DFT results

gaseous WF4(NH2), name: amidotetrafluorotungsten by ωB97M-V//ωB97X-D3(BJ) => W 5d share of the extra electron's orbital in the relaxed anion 72 %, F 2p share of the extra electron's orbital in the relaxed anion 22 %, share of the extra electron's orbital in the relaxed anion that lies outside the free atoms' occupied shells 6 %, root-mean-square radius of the extra electron's orbital in the relaxed anion 1.3 Å
gaseous W(NtBu)2(NMe2)2, name: bis(tert-butylimido)bis(dimethylamido)tungsten (BTBMW) by ωB97M-V//ωB97X-D3(BJ) => W 5d share of the extra electron's orbital in the relaxed anion 62 %, N 2p share of the extra electron's orbital in the relaxed anion 19 %, W 6s share of the extra electron's orbital in the relaxed anion 7 %, root-mean-square radius of the extra electron's orbital in the relaxed anion 1.8 Å
gaseous W(PF3)2, name: bis(trifluorophosphine)tungsten by ωB97M-V//ωB97X-D3(BJ) => W 5d share of the extra electron's orbital in the relaxed anion 82 %, P 3p share of the extra electron's orbital in the relaxed anion 11 %, F 2p share of the extra electron's orbital in the relaxed anion 4 %, root-mean-square radius of the extra electron's orbital in the relaxed anion 1.6 Å
gaseous WO2H(OiPr), name: hydrido(isopropoxo)dioxotungsten by ωB97M-V//ωB97X-D3(BJ) => W 5d share of the extra electron's orbital in the relaxed anion 68 %, O 2p share of the extra electron's orbital in the relaxed anion 17 %, W 6s share of the extra electron's orbital in the relaxed anion 5 %, root-mean-square radius of the extra electron's orbital in the relaxed anion 1.5 Å
gaseous WO2(OH)(OtBu), name: (tert-butoxo)(hydroxo)dioxotungsten by ωB97M-V//ωB97X-D3(BJ) => W 5d share of the extra electron's orbital in the relaxed anion 62 %, O 2p share of the extra electron's orbital in the relaxed anion 16 %, W 6s share of the extra electron's orbital in the relaxed anion 11 %, root-mean-square radius of the extra electron's orbital in the relaxed anion 1.6 Å
gaseous W(OMe)2, name: dimethoxotungsten by ωB97M-V//ωB97X-D3(BJ) (remark: the ion is at best metastable) => W 5d share of the extra electron's orbital in the relaxed anion 83 %, O 2p share of the extra electron's orbital in the relaxed anion 10 %, root-mean-square radius of the extra electron's orbital in the relaxed anion 1.5 Å
gaseous WOI2, name: diiodooxotungsten by ωB97M-V//ωB97X-D3(BJ) => W 5d share of the extra electron's orbital in the relaxed anion 73 %, W 6s share of the extra electron's orbital in the relaxed anion 24 %, root-mean-square radius of the extra electron's orbital in the relaxed anion 1.6 Å
gaseous WH6, name: tungsten hexahydride by ωB97M-V//ωB97X-D3(BJ) => W 5d share of the extra electron's orbital in the relaxed anion 100 %, root-mean-square radius of the extra electron's orbital in the relaxed anion 1.2 Å
gaseous WFCl4, name: tetrachlorofluorotungsten by ωB97M-V//ωB97X-D3(BJ) => W 5d share of the extra electron's orbital in the relaxed anion 68 %, Cl 3p share of the extra electron's orbital in the relaxed anion 22 %, F 2p share of the extra electron's orbital in the relaxed anion 6 %, share of the extra electron's orbital in the relaxed anion that lies outside the free atoms' occupied shells 4 %, root-mean-square radius of the extra electron's orbital in the relaxed anion 1.6 Å